First-principles data

Hf4AgZn (P4/mmm) was studied in DFT (r2SCAN), where its V/N equals 20.0 Å^3/atom.
cubic Cs2AcPuO6 (Fm-3m, #225) was studied in r2SCAN shifted to the HSE06 gap, where its energy at which direct absorption first reaches 10 per micrometre equals 3.41 eV, its 589 nm absorption coefficient due to k-conserving transitions equals 0.00 per μm and its ideal solar conversion efficiency of a 0.5 micron thick PV cell without phonon-assisted absorption equals 2.1 %.
rhombohedral Ba8CuAu3 (R-3m, #166) was studied in r2SCAN+rVV10, where its E_f equals -0.36 eV atom⁻¹.
Within hybrid DFT (HSE06), Fr2SeF6 (P-3m1) is found to have a theoretical direct gap E_g^dir of 5.71 eV, a theoretical band gap including spin-orbit coupling of 5.44 eV and a theoretical min. direct gap (incl. SOC) of 5.60 eV.